Computed values

With HSE06 hybrid DFT, we obtain for a Si dangling bond (backed by three C) with As in place of the Si near the interface of nitrided SiO2 on the polar faces of 4H-SiC (0.7 Å into the 4H-SiC from interface 1, the Si face, (0001), of 4H-SiC against nitrided SiO2) (remark: one site in one model; this method missed its lab check) an isotropic As-75 hyperfine coupling constant of the atom with the largest spin density, charge state +1 of 897.3 MHz.

With HSE06 hybrid DFT, we obtain for a regular As-As bond with added NH near the interface of Al2O3 on As-terminated In0.5Ga0.5As(001) (1.2 Å into the In0.5Ga0.5As from interface 1, the upper As-terminated (001) face of In0.5Ga0.5As against Al2O3) (remark: one site in one model; this method missed its lab check) an isotropic As-75 hyperfine coupling constant of the atom with the largest spin density, charge state +1 of 27.3 MHz.